Formula & Case & Method & ε$_{HOMO}$ of the starting slab relative to the vacuum level [eV] & Slab ε$_{LUMO}$ referenced to the vacuum level (before reaction) [eV] & Change in outward electric dipole moment per cell on forming the activated complex from the unreacted surface [e Å] \\
\hline
(101) surface of α-cristobalite SiO$_2$ with 4.9 Q³ silanols per nm² & reaction Zr-O-H* + LaCp3 → Zr-O-La(C5H5)2* + CpH (next cycle's ligand exchange; following O-H* + ZrCl4 → O-ZrCl3* + HCl and then O-ZrCl3* + H2O → O-ZrCl2(OH)* + HCl and then O-ZrCl2(OH)* + H2O → O-ZrCl(OH)2* + HCl and then O-ZrCl(OH)2* + H2O → O-Zr(OH)3* + HCl; the grafted Zr is bonded to one O and one OH of the surface), lateral cell size 1.63 nm² & r2SCAN+rVV10 & -7.67 & -1.26 & -0.07 \\